Compound, Space group, Theory, Result
LiBS2, I-42d, "a calculation of effective masses (r2SCAN on HSE06's structure, without spin-orbit coupling)", VB1–VB2 splitting at the VBM 0.70 eV
Mg27Cd8SnTe36, P-4m2, DFT (r2SCAN), VB1–VB2 splitting at the VBM 1.42 eV; closest approach in energy of the top valence band to the next lower band around the VBM 1.21 eV; abs(E_v↑ − E_v↓) 0.00 eV